r²SCAN run on amorphous InGaZnO4 (a-InGaZnO4), O atom (bonded to 1 In, 1 Ga and 2 Zn; 3.00 Å from the defect) at interstitial H (charge +1; as a hydroxyl; nearest metals Zn at 2.3 Å, Zn at 2.3 Å, Zn at 2.6 Å, Zn at 2.6 Å and In at 2.8 Å) (remark: not checked against measurements; a learned potential made the glass; without the cell's charged background, about 0.2 eV higher per unit of positive charge; with the core hole its sign may differ) finished: initial-state O 1s binding-energy shift (relative to its element's mean in the defect-free film) = -0.19 eV, initial-state O 1s binding-energy shift (relative to the same atom without the defect) = 0.31 eV